Q: What does WC give for Nb_Sn in chalcopyrite ZnSnAs2 [I-42d, #122] (1 out of 8)?
A: The total spin magnetic moment of the cell is 0.926 μB and the max. atomic spin moment ms is 0.711 μB.

Q: What does vdW-DF give for Ta_Fe (12-fold site) in Fe3Al2Si3 [P-1, #2] (1 out of 12)?
A: The total spin magnetic moment of the cell is 0.999 μB and the max. atomic spin moment ms is 0.495 μB.

Task: estimate the CAM-B3LYP result for neutral V_Sc (site 3 of 3) in YScN2 [C2, #5] (36-atom simulation cell) (remark: doubtful).
Answer: total spin magnetic moment of the cell 3 μB

Q: What does TM give for Fe_In (next to 2 N and 2 P) in In3NP2 [I-4m2, #119] (1 out of 15)?
A: The total spin magnetic moment of the cell is 2.926 μB and the max. atomic spin moment ms is 2.803 μB.

Q: What does HISS give for C_B in AlBAs2 [P-4m2, #115] (1 out of 8) (remark: doubtful)?
A: The total spin magnetic moment of the cell is 0.500 μB and the max. atomic spin moment ms is 0.098 μB.

Q: What does r2SCAN meta-GGA give for Mg_Au in Ra2AuInO4 [P4/mmm, #123] (1 out of 4)?
A: The total spin magnetic moment of the cell is 0.927 μB and the max. atomic spin moment ms is 0.051 μB.

Q: What does HSE06 hybrid DFT give for neutral Li_Te in a sheet of Li2TeI6 (63-atom simulation cell)?
A: The total spin magnetic moment of the cell is 3 μB and the max. atomic spin moment ms is 0.376 μB.

Task: estimate the DFT-LDA result for a neutral Si vacancy (site 2 of 2) in GeSiO4 [Pmmm] (48-atom cell) (remark: doubtful: the moment doesn't fit the electron count, so bands are partly filled on this k-mesh).
Answer: total spin magnetic moment of the cell 3.318 μB and max. atomic spin moment ms 0.348 μB

Task: estimate the r2SCAN+rVV10 result for neutral V_I in AgC4NH3I [P-1, #2] (60-atom simulation cell).
Answer: total spin magnetic moment of the cell 1 μB and max. atomic spin moment ms 0.056 μB

Task: estimate the vdW-DF2 result for Al_Ge in ZrGeSiN4 [I212121, #24] (1 out of 4).
Answer: total spin magnetic moment of the cell 0.999 μB and max. atomic spin moment ms 0.137 μB

Task: estimate the EV93 result for In_Si in Mg2SiO4 [Fddd, #70] (1 out of 4).
Answer: total spin magnetic moment of the cell 0.998 μB and max. atomic spin moment ms 0.117 μB

Q: What does HISS give for Mn_Co in CoNiCuSi [F-43m, #216] (1 out of 8) (remark: doubtful)?
A: The total spin magnetic moment of the cell is 15.54 μB and the max. atomic spin moment ms is 3.841 μB.